{"formula": "Nb on W's site in amorphous W4N", "case": "mean over sites", "xc": "r²SCAN", "remark": "not checked against measurements; a learned potential made the glass; sites were chosen for an easy hop of the host's atom", "barrier to hop into a neighbouring W vacancy [eV]": 0.55}
{"formula": "gaseous WCp2H2", "case": "name: bis(cyclopentadienyl)dihydridotungsten", "xc": "G0W0@ωB97X-D3(BJ)//ωB97X-D3(BJ)", "remark": "not checked against measurements", "binding energy of occupied level 7 (counted from the highest, with levels of like energy grouped) [eV]": 12.5, "binding energy of occupied level 8 (counted from the highest, with levels of like energy grouped) [eV]": 13.2, "binding energy of occupied level 9 (counted from the highest, with levels of like energy grouped) [eV]": 14.0, "binding energy of occupied level 10 (counted from the highest, with levels of like energy grouped) [eV]": 14.3, "binding energy of occupied level 11 (counted from the highest, with levels of like energy grouped) [eV]": 17.6, "binding energy of occupied level 12 (counted from the highest, with levels of like energy grouped) [eV]": 18.1}
{"formula": "*HfI4 → *HfI3 + *I on the Hf/N-terminated HfN(100) facet", "xc": "harmonic transition-state theory on rev-vdW-DF2", "remark": "this method missed its lab check on barriers", "log10 of the forward rate constant in s⁻¹ (200 °C)": 5.1, "log10 of the forward rate constant in s⁻¹ (300 °C)": 6.5, "log10 of the forward rate constant in s⁻¹ (400 °C)": 7.4, "log10 of the backward rate constant in s⁻¹ (300 °C, per site at unit coverages)": 10.3, "log10 of the reaction probability per collision from the gas (300 °C)": 0.0}
{"formula": "gaseous Co(C2Me2)(CO)2(NO)", "case": "name: (2-butyne)dicarbonyl(nitrosyl)cobalt", "xc": "binary-encounter-Bethe (BEB) theory on Hartree-Fock orbitals with an ωB97M-V threshold", "remark": "not checked against measurements; its ionization threshold is unsure; spin-contaminated", "total electron-impact ionization cross section at 50 eV [Å²]": 16.7, "total electron-impact ionization cross section at 70 eV [Å²]": 18.8, "total electron-impact ionization cross section at 100 eV [Å²]": 19.4, "total electron-impact ionization cross section at 200 eV [Å²]": 16.9, "total electron-impact ionization cross section at 500 eV [Å²]": 10.8, "total electron-impact ionization cross section at 1000 eV [Å²]": 6.75}
{"formula": "a 6-atom Sn cluster on Rh(111)", "case": "lowest form found, unreacted with the surface", "xc": "GGA-PBEsol", "remark": "the same calculation in r2SCAN+rVV10 missed its lab check; a larger cell may hold a lower, longer shape; the program warned about an electronic state", "binding energy per atom against free atoms (positive if bound) [eV]": 5.09}
{"formula": "uncovered AlN(10-10)", "case": "band of the antisymmetric Al-N stretch of N bonded to three Al and Hf (the 3rd highest in wavenumber of 3 such; one mode per cell) at the reacting site after the step Hf(NMe2)4 → Hf(NMe2)3* + NMe2*, supercell cross-section 0.9 nm²", "xc": "HSE06-D3(BJ)", "remark": "not checked against measurements; this method's intensities are noisy here, and weak ones by twofold or more; the product may have lower forms", "infrared intensity (per cell, field normal to the surface) [km/mol]": 2.2}
{"formula": "monoclinic ZrO2", "sg": "P2_1/c", "case": "Mg-Nb pair (MgZr–NbZr), most favourable atomic arrangement for each defect charge", "xc": "DD-r²SCAN", "remark": "not checked against measurements", "relaxation volume (charge -2, Fermi level at the valence band top) [Å³]": 0.5, "relaxation volume (charge -2, Fermi level at the conduction band bottom) [Å³]": -0.1}
{"formula": "NH2 adsorbed on Ru(10-15) precovered with 1.2 dmbd per nm²", "case": "1.69 nm² cell, dmbd: 2,3-dimethylbutadiene", "xc": "rev-vdW-DF2", "net Bader charge on the adsorbate [e]": -0.36, "work function change on adsorption [eV]": -0.15, "highest harmonic wavenumber of the adsorbate [cm-1]": 3449}
{"formula": "gas-phase dissociation In(OH)(Me-amd)2⁻ (rearranged) → In(Me-amd)2⁻ + OH", "case": "Me-amd: N,N'-dimethylacetamidinato", "xc": "ωB97M-V//ωB97X-D3(BJ)", "remark": "not checked against measurements", "dissociation energy at 0 K [eV]": 2.61}
{"formula": "m-HfO2", "case": "Ta-H pair (Ta_{Hf}–H_{i}), charge -1, spin 1/2, about C1 symmetry, nucleus: Hf with 7 O at 2.01 to 2.28 Å, 3.9 Å from the atom with the most spin", "xc": "PBEsol on HSE06 geometries", "net spin on the atom (in its Voronoi cell) [electrons]": 0.011}
{"formula": "amorphous indium gallium oxide with an atomic In:Ga ratio of 1:1", "case": "In atom (bonded to 6 O at 2.10 to 2.25 Å), undefected host, quenched structure no. 7", "xc": "HSE06 on r²SCAN geometries", "remark": "such values missed their lab check, which had only other elements; a learned potential made the glass", "quadrupole coupling C_Q of ¹¹⁵In [MHz]": 64}
{"formula": "a shorted capacitor of monoclinic (P21/c) HfO2 (001) between Ir(110) electrodes", "case": "8 cation planes thick, clamped to the polar phase's lattice, twofold axis a along the polar phase's long axis, fcc Ir strained to fit the film, abrupt single-domain model", "xc": "PBEsol on r²SCAN+rVV10 geometries", "remark": "not checked against measurements", "out-of-plane electric field in the film (magnitude) [MV/cm]": 0.0}
{"formula": "the aqueous cleavage of the Si-O bond of Si(OH)2F-OSiH3 (a cluster model of SiO2) by F⁻", "case": "4 further explicit waters, etchant at 1 mol/L, associative path", "xc": "PBE0-D3(BJ)/SMD//B3LYP-D4", "remark": "this method missed its lab check", "Gibbs energy barrier at 25 °C (largest rise from the reactants or any minimum reached first) [kJ/mol]": 64.8, "log10 of the Eyring rate per bond in s⁻¹ (25 °C, 1 mol/L of etchant)": 1.4}
{"formula": "reaction AlH(acac)* → Al(acac)* + H* on Al/Ru-terminated RuAl(110)", "case": "acac: acetylacetonate", "xc": "r²SCAN+rVV10//rev-vdW-DF2", "remark": "the same calculation in rev-vdW-DF2 missed its lab check; the slab's lower magnetic state isn't used; the top lies below the separated reactants or products", "activation barrier from the adsorbed reactant [eV]": 0.13}
{"formula": "adsorbate-free InSb(110)", "case": "reaction AsH2C(CH3)3(g) → AsHC(CH3)3* + H* (dissociative adsorption; AsHC(CH3)3 goes to the In atom and H to the Sb atom) at two bonded surface atoms (bare In and bare Sb), periodic surface cell, 1.80 nm²", "xc": "r²SCAN+rVV10", "zero-point correction to the activation barrier (from the adsorbed state) [eV]": -0.11, "zero-point correction to the transition-state energy (relative to the separated reactants) [eV]": -0.10, "zero-point correction to the adsorption energy before reaction [eV]": 0.01, "zero-point correction to the reaction energy (from the separated reactants to the product) [eV]": -0.04}
{"formula": "bare Ta(110)", "case": "ordered monolayer of the carboxylic acid C19H38O2 (R-COOH → RCOO* + ½ H2, R = octadecyl), 3.72 molecules per nm², 2 per cell", "xc": "rev-vdW-DF2", "remark": "not checked against measurements; a carboxylate has bent over, and binds through its carbon too", "reaction energy per molecule (from the uncoated surface and the gas, negative if favourable) [eV]": -4.99, "reaction energy per area (from the uncoated surface and the gas, negative if favourable) [eV/nm²]": -18.6}